Calculated properties

ordered IrAl$_{0.5}$Ga$_{0.5}$O$_{4}$ (Imm2, orthorhombic)
functional: MACE-MPA-0 (machine-learned potential)
formation energy per atom: -1.56 eV/atom